Calculations on PdSn4 [Ccce] (+2% uniaxial strain along [100]) with DFT (r2SCAN) (remark: doubtful) yield a density of states within about 0.2 eV of the Fermi energy of 0.380 states/eV per atom.
Calculations on β-tellurium trioxide (uniaxial strain ∥ [0001]: -1.6%) with DFT (r2SCAN) yield a directionally averaged hole effective mass (harmonic mean) of 2.915 mₑ, an E(ε) − E(0) of 1.998 meV/atom and a uniaxial normal stress (compression negative) of -3.410 GPa.
With SCAN, we obtain for NiRu2Nb [P4/mmm] a computed energy band gap of 0.00 eV.
Calculations on SnGeSi8 [Imm2] (uniaxial strain ∥ [001]: +2%) with hybrid DFT (HSE06) yield a computed energy band gap of 0.79 eV.
Calculations on Ga4AuPt3Sr2 [P-4m2] (ε_biax = -1% in the (001) plane) with optB86b-vdW yield a computed energy band gap of 0.00 eV.
With DFT (PBEsol), we obtain for Al3Ga2InSb6 [R3] (remark: without LO-TO splitting) an ω_max(Γ) of 311 cm-1.
With DFT (PBEsol), we obtain for CrRuIrGa [R3m] (+1% uniaxial strain along [1-100]) (remark: doubtful: the average over energy may be far from the value at the Fermi level itself, and can even change the other way) a density of states within about 0.4 eV of the Fermi energy of 0.523 states/eV per atom.
With hybrid DFT (HSE06), we obtain for HfSiC2 [R3m] (+1.5% uniaxial strain along [0001]) a strong-absorption edge at α = 10 × 10⁴ cm⁻¹ of 2.348 eV, a reflectivity R(λ = 589 nm) of 31.18 %, a n at 589 nm of 3.512, an Im(ñ) at 589 nm of 0.229, a n at 193 nm of 2.366 and an Im(ñ) at 193 nm of 1.655.
With DFT (PBEsol), we obtain for ZrPbAl2O6 [R3] (ordered R3 structure with 50% unlike-atom pairs) a ΔHf of -2.67 eV/atom.
Calculations on InBAsSb [P4/mmm] with DFT (PBEsol) yield a bulk modulus B0 of 80 GPa.
Calculations on HfSc2SrO6 [R-3] with LAK yield a V/N of 14.3 Å³ per atom.
With hybrid DFT (HSE06), we obtain for Sc2GeO4 [Fd-3m] (at p = 8 GPa) a V/N of 12.5 Å³ per atom.
Calculations on FeSi-type manganese monosilicide with PBEsol+DMFT yield a long-time d-shell moment in the paramagnet (maximum over sites) of 0.795 Bohr magnetons, a maximum instantaneous local moment of a d shell of 2.037 Bohr magnetons and a quasiparticle mass renormalization of 1.984.
Calculations on AgIn2Sb [P4/mmm] with DFT (PBEsol) yield a ΔHf of 0.10 eV/atom.
With rev-vdW-DF2, we obtain for SnTi2Se6 [P-31m] a stiffness matrix element C33 of 34.46 GPa, a stiffness matrix element C44 of 12.87 GPa and an isotropic Poisson ratio (VRH) of 0.298.
Calculations on ZnPd3Sc2Si4 [P-4m2] with MACE-MPA-0 (machine-learned potential) yield a bulk modulus B0 of 128 GPa.
With DFT (PBEsol), we obtain for CdGePBi [I2_12_12_1] a V/N of 27.4 Å³ per atom.
With DFT (PBEsol), we obtain for orthorhombic-II hafnia a strong-absorption edge at α = 10 × 10⁴ cm⁻¹ of 5.139 eV, a reflectivity R(λ = 589 nm) of 18.03 %, a n at 589 nm of 2.476, an Im(ñ) at 589 nm of 0.000, a n at 193 nm of 3.287 and an Im(ñ) at 193 nm of 1.018. Experiment gives HfO2 (phase not stated) a refractive index of 2.08 (at 600 nm, 298 K).
Calculations on Ga2Ru4MnMg [P4/mmm] (at p = 2.5 GPa) with DFT (PBEsol) yield a density of states within about 0.2 eV of the Fermi energy of 0.820 states/eV per atom, a spin polarization around the Fermi energy of 7.86 %, a maximum local spin moment of 2.454 Bohr magnetons, a MAE (positive for easy axis) of 0.014 meV/atom, a uniaxial magnetocrystalline anisotropy constant Ku (positive for easy axis) of 0.175 MJ/m³ and an orbital contribution to the magnetic moment of the most magnetic element of 0.029 Bohr magnetons.
With MACE-MPA-0 (machine-learned potential), we obtain for Be2KBO3F2 [R-3c] ([11-20]–[0001] shear strain: +4.5%) an E(ε) − E(0) of 1.268 meV/atom and a shear stress τ of 0.720 GPa.
With BEEF-vdW, we obtain for SiTe [Cmc21] (started as P21) a polycrystalline shear modulus in the Voigt-Reuss-Hill approximation of 12.85 GPa, a polycrystalline Young's modulus (Hill) of 31.03 GPa, a ΔE (vs. Cmc21 phase) of -0.030 meV/atom and an isotropic Poisson ratio (VRH) of 0.207.
With hybrid DFT (HSE06), we obtain for Pb4CdS3Se2 [I4/mmm] a computed energy band gap of 0.86 eV.
Calculations on MnCa2O3 [Immm] (uniaxial strain ∥ [010]: +1.2%) with DFT (r2SCAN) yield a longest O–X distance (X = first-shell neighbor) of 2.403 angstrom and a mean strain normal to the load axis of -0.266 %.
With DFT (PBEsol), we obtain for AuLaO2 [Pnnm] a V/N of 16.6 Å³ per atom.